First-principles data

* sodium lithium sulfide NaLiS2 in P63/mmc, (0001) in-plane biaxial strain of +2.25%, no out-of-plane cell relaxation: PBE calculated Eg 0.99 eV
* Cd3HgZn2Se6 in Cm, on the lattice of Cd3HgZn2S6: HSE06@PBE calculated Eg 1.46 eV
* zinc blende BP: HSE06 calculated Eg 2.02 eV [measured: band gap = 2.1 eV]
* Ca3SeTe2 in P-6m2: HSE06 calculated Eg 2.45 eV